Calculated properties

r2SCAN+rVV10 predicts that Cr(100) with a TiGe2(111) overlayer has a work of separation per unit area of 2.88 J m⁻², a closest atomic contact across the interface of 2.45 Å and a contact potential Vc of 0.64 eV.
r2SCAN+rVV10 predicts that Cr2O3(0001) with a SiO2(101) [P4_12_12] overlayer has a work of separation per unit area of 1.81 J m⁻², a closest atomic contact across the interface of 1.61 Å and an interface dipole potential of 3.31 eV.
r2SCAN+rVV10 predicts that Ti3Al(10-10) with a TaC(100) overlayer has a work of separation per unit area of 3.40 J m⁻², a closest atomic contact across the interface of 2.06 Å and a contact potential Vc of 0.10 eV.
r2SCAN+rVV10 gives a Ca(111) coating on C(111) (diamond structure) (remark: this method failed its lab check) an interface separation energy of 1.64 J m⁻², a metal–substrate work of adhesion Wa (not exceeding 2σ_metal) of 1.12 J m⁻² and an angle of contact of 0 °.
r2SCAN+rVV10 gives BP(110) with a MgSb2O6(100) overlayer a work of separation per unit area of 3.74 J m⁻², a closest atomic contact across the interface of 1.45 Å and an interface dipole potential of 0.46 eV.
r2SCAN+rVV10 predicts that Fm-3m TiC(100) on P63cm YInO3(10-10) (remark: this method failed a lab check: work of separation) has a work of separation per unit area of 1.09 J m⁻².
r2SCAN+rVV10 gives AgCuS(001) with a VH2(111) overlayer (remark: this method failed a lab check: work of separation) a work of separation per unit area of 1.55 J m⁻².
r2SCAN+rVV10 gives Fd-3m YIr2(111) on Pa-3 RuTe2(111) (remark: this method failed a lab check: work of separation) a work of separation per unit area of 2.81 J m⁻².
r2SCAN+rVV10 predicts that 4H SiC(11-20) with an InGaN2(010) [wurtzite (10-10)] overlayer has a work of separation per unit area of 2.75 J m⁻², a closest atomic contact across the interface of 1.58 Å and an interface dipole potential of -0.84 eV.
r2SCAN+rVV10 gives InGaP2(100) [zincblende (110)] with a NbSe2(0001) overlayer (remark: this method failed a lab check: work of separation) a work of separation per unit area of 0.46 J m⁻².
r2SCAN+rVV10 gives TiAl3(001) with a TaAs2(20-1) overlayer a work of separation per unit area of 2.98 J m⁻², a closest atomic contact across the interface of 2.38 Å and a contact potential Vc of 0.80 eV.
r2SCAN+rVV10 gives Im-3m Mo(111) on Pmn21 Cu2HgSiSe4(010) (remark: this method failed a lab check: work of separation) a work of separation per unit area of 2.50 J m⁻².